According to HISS, EuCa2Zn2 (No. 65) has an electronic density of states near the Fermi level (within about 0.2 eV) of 0.635 states/eV per atom, a spin polarisation near the Fermi level of 7.18 % and a maximum site-projected spin moment of 7.099 μ_B.
According to r2SCAN+SOC, Ti4N3O (No. 65) (on the lattice of Zr4N3O) has an electronic density of states near the Fermi level (within about 0.2 eV) of 0.476 states/eV per atom.
At the DFT (LDA) level, BaAg2ZnSn (No. 44) shows an electronic density of states near the Fermi level (within about 0.2 eV) of 0.369 states/eV per atom.
At the HISS level, RhNi2Ag3 (No. 123) shows an electronic density of states near the Fermi level (within about 0.2 eV) of 0.297 states/eV per atom, a spin polarisation near the Fermi level of -23.97 % and a maximum site-projected spin moment of 1.431 μ_B.
According to HSE12, La3AuCu2 (No. 123) (on the lattice of La3AuZn2) (remark: doubtful) has an electronic density of states near the Fermi level (within about 0.2 eV) of 0.647 states/eV per atom.
At the rVV10 level, Zr2SSe2Te (No. 6) (+0.8% uniaxial strain along [001]) shows an electronic density of states near the Fermi level (within about 0.2 eV) of 0.118 states/eV per atom, an elastic strain energy of 0.486 meV/atom and an axial stress under uniaxial loading (tensile positive) of 0.703 GPa.
At the DFT (LDA) level, ordered Ti2In0.5Ga0.5 (No. 12) shows an electronic density of states near the Fermi level (within about 0.2 eV) of 0.874 states/eV per atom.
According to DFT (r2SCAN), LiAg3 (No. 221) (on the lattice of PtAg3) (remark: doubtful) has an electronic density of states near the Fermi level (within about 0.2 eV) of 0.323 states/eV per atom and an avg. Fermi velocity vF of 10.11 10⁵ m/s.